RPBE predicts that interfacial F in the Ir(111)/Si3N4(0001) coincidence interface (beta polymorph of Si3N4) (areal solute density 1/1.60 nm⁻², commensurate 25:3 surface cells, θ = 30°, ε(Si3N4) = 3.2%, 3.2%) (remark: not checked against measurements; an idealized interface, with no sites tried inside the Si3N4) has a segregation energy from a substitutional site in bulk Ir (negative if bound) (most stable site) of -4.31 eV.